Simulation summary

Si at the Hf position complexed with Nb at the Hf position in monoclinic hafnium dioxide (total magnetization (μB): 1 for q = 0, 2 for q = -1, metastable minimum for q = -1) was studied in DD-r2SCAN (remark: the host also self-traps holes; such values missed their lab check), where its PL band width W(0 K) for hole capture by the -1 state equals 0.56 eV. Within DD-r2SCAN, an interstitial H atom complexed with Ge at the Si position in β-trisilicon tetranitride (total magnetization (μB): 1 for q = -2, 0 for q = -3, metastable minimum for q = -2) (remark: it has rearranged away from the named sites; one charge is never the lowest (negative U); the pair isn't bound at some charges; such values missed their lab check) is found to have a PL band width W(0 K) for hole capture by the -3 state of 0.55 eV. Within HSE06 hybrid DFT, N at the O position in rhombohedral lanthanum aluminum oxide (space group R-3c, rhombohedral) (M_tot = 1 μ_B at q = 0, M_tot = 0 μ_B at q = -1) (remark: such values missed their lab check) is found to have a spectral width of the emission at T = 0 K (e⁻ capture, initial q = 0) of 0.52 eV and a PL band width W(0 K) for hole capture by the -1 state of 0.48 eV. Cr at the Ga position in CuAu-I ordered In0.5Ga0.5As (space group P-4m2, tetragonal) (M_tot = 3 μ_B at q = 0, M_tot = 4 μ_B at q = -1) was studied in HSE06 hybrid DFT (remark: such values missed their lab check), where its PL band width W(0 K) for hole capture by the -1 state equals 0.10 eV. As on C's site next to a vacancy of C in C (space group Fd-3m) (net spin 2 μB at charge +1 and 1 μB at charge 0) was studied in HSE06 hybrid DFT (remark: such values missed their lab check), where its PL band width W(0 K) for hole capture by the 0 state equals 0.23 eV. Within HSE06 hybrid DFT, Y at the Si position in 4H-carborundum (quasi-cubic Si site, spin moment 0 μB in charge state +1 and 1 μB in charge state 0) (remark: the spin is unsure; may be a broken-symmetry spin state; such values missed their lab check) is found to have a spectral width of the emission at T = 0 K (e⁻ capture, initial q = +1) of 0.28 eV. Within r2SCAN meta-GGA, Rh on Ga's site in zinc-blende GaP (space group F-43m) (net spin 0 μB at charge +2 and 1 μB at charge +1) (remark: one charge would lose its carrier to a band; such values missed their lab check) is found to have a spectral width of the emission at T = 0 K (e⁻ capture, initial q = +2) of 0.15 eV. Within DD-r2SCAN, an O-site vacancy complexed with Zr at the Ga position in β-gallia (space group C2/m, monoclinic) (Ga site with 6 O neighbours at a mean 2.00 Å and O site with 3 Ga neighbours at a mean 1.87 Å, magnetic moment 1 μ_B at q = +2 and 0 μ_B at q = +1, metastable configuration at q = +2) (remark: one charge is never the lowest (negative U); the pair isn't bound at some charges; such values missed their lab check) is found to have a spectral width of the emission at T = 0 K (e⁻ capture, initial q = +2) of 0.55 eV. Within HISS, Co on Y's site in cubic Y2O3 (space group Ia-3) (on the Y site with 6 O neighbours at a mean 2.28 Å, net spin 3 μB at charge -1 and 2 μB at charge -2, in a metastable form at charge -1) (remark: one vibration describes it poorly; the host also self-traps holes; such values missed their lab check) is found to have a PL band width W(0 K) for hole capture by the -2 state of 0.45 eV. Zn on Ga's site next to a vacancy of Ga in wurtzite GaN (space group P63mc) (net spin 2 μB at charge 0 and 3 μB at charge -1, in a metastable form at charge 0) was studied in HSE06 hybrid DFT (remark: the same atoms are lower as another defect; may be a broken-symmetry spin state; the spin is unsure; such values missed their lab check), where its PL band width W(0 K) for hole capture by the -1 state equals 0.38 eV. Sc at the Ti position in anatase titania (space group I4_1/amd, tetragonal) (M_tot = 1 μ_B at q = 0, M_tot = 0 μ_B at q = -1) was studied in HISS (remark: the same atoms are lower as another defect; such values missed their lab check), where its spectral width of the emission at T = 0 K (e⁻ capture, initial q = 0) equals 0.65 eV. A S-on-Zn antisite defect in zinc-blende ZnS (M_tot = 0 μ_B at q = 0, M_tot = 1 μ_B at q = -1) was studied in HISS (remark: a lower electronic state was found; such values missed their lab check), where its PL band width W(0 K) for hole capture by the -1 state equals 0.25 eV. Within DD-r2SCAN, a Si-site vacancy complexed with B at the Si position in zinc-blende Si0.5Ge0.5 (ordered alloy, total magnetic moment 2 μB for q = -1 and 1 μB for q = -2) (remark: the spin is unsure; the pair isn't bound at some charges; such values missed their lab check) is found to have a spectral width of the emission at T = 0 K (e⁻ capture, initial q = -1) of 0.09 eV and a PL band width W(0 K) for hole capture by the -2 state of 0.09 eV. As at the In position in zinc-blende indium(III) phosphide (space group F-43m, cubic) (M_tot = 0 μ_B at q = +2, M_tot = 1 μ_B at q = +1) was studied in r2SCAN meta-GGA (remark: such values missed their lab check), where its spectral width of the emission at T = 0 K (e⁻ capture, initial q = +2) equals 0.19 eV. An interstitial C atom in monoclinic zirconium oxide (space group P2_1/c, monoclinic) (total magnetization (μB): 0 for q = +4, 1 for q = +3, metastable minimum for q = +4) was studied in HSE06 hybrid DFT (remark: one charge is never the lowest (negative U); such values missed their lab check), where its spectral width of the emission at T = 0 K (e⁻ capture, initial q = +4) equals 0.47 eV. Within DD-r2SCAN, Sn at the In position complexed with N at the O position in InGaZnO4 (indium gallium zinc oxide) (space group P2/m, monoclinic) (ordered cations, In site: 6 O, ⟨d⟩ = 2.19 Å, O site: 1 Ga + 3 In, ⟨d⟩ = 2.15 Å, M = 1 μB (q = +1) and 0 μB (q = 0)) (remark: the pair isn't bound at some charges; such values missed their lab check) is found to have a spectral width of the emission at T = 0 K (e⁻ capture, initial q = +1) of 0.51 eV. Within HISS, Al on Si's site next to Ga on Si's site in diamond cubic Si (space group Fd-3m) (net spin 1 μB at charge -1 and 0 μB at charge -2) (remark: the pair isn't bound at some charges; such values missed their lab check) is found to have a PL band width W(0 K) for hole capture by the -2 state of 0.18 eV. Within r2SCAN meta-GGA, a N interstitial in c-boron nitride (M_tot = 1 μ_B at q = 0, M_tot = 0 μ_B at q = -1) (remark: such values missed their lab check) is found to have a spectral width of the emission at T = 0 K (e⁻ capture, initial q = 0) of 0.67 eV. Within r2SCAN meta-GGA, P on Si's site in ZrSiO4 (space group I41/amd) (net spin 1 μB at charge -2 and 0 μB at charge -3, in a metastable form at charge -2) (remark: it has rearranged away from the named sites; one charge is never the lowest (negative U); such values missed their lab check) is found to have a PL band width W(0 K) for hole capture by the -3 state of 0.54 eV. Within HSE06 hybrid DFT, a nitrogen–aluminum divacancy in wurtzite aluminium nitride (M_tot = 0 μ_B at q = 0, M_tot = 1 μ_B at q = -1) (remark: a lower electronic state was found; such values missed their lab check) is found to have a spectral width of the emission at T = 0 K (e⁻ capture, initial q = 0) of 0.56 eV and a PL band width W(0 K) for hole capture by the -1 state of 0.48 eV. La at the Hf position in ordered Hf0.5Zr0.5O2 (space group Pc, monoclinic) (M_tot = 3 μ_B at q = +2, M_tot = 2 μ_B at q = +1) was studied in HISS (remark: the same atoms are lower as another defect; the spin is unsure; such values missed their lab check), where its spectral width of the emission at T = 0 K (e⁻ capture, initial q = +2) equals 0.55 eV. An interstitial Li atom complexed with S at the O position in alpha-quartz silicon dioxide (M_tot = 1 μ_B at q = 0, M_tot = 0 μ_B at q = -1) was studied in DD-r2SCAN (remark: one charge is never the lowest (negative U); such values missed their lab check), where its spectral width of the emission at T = 0 K (e⁻ capture, initial q = 0) equals 0.62 eV and its PL band width W(0 K) for hole capture by the -1 state equals 0.71 eV. A vacancy of O next to a vacancy of Zn in wurtzite ZnO (space group P63mc) (net spin 1 μB at charge +1 and 0 μB at charge 0) was studied in DD-r2SCAN (remark: such values missed their lab check), where its spectral width of the emission at T = 0 K (e⁻ capture, initial q = +1) equals 0.46 eV. A Ga-site vacancy complexed with an As-on-Ga antisite defect in ZB gallium(III) arsenide (M_tot = 0 μ_B at q = -1, M_tot = 1 μ_B at q = -2) was studied in r2SCAN meta-GGA (remark: such values missed their lab check), where its PL band width W(0 K) for hole capture by the -2 state equals 0.12 eV.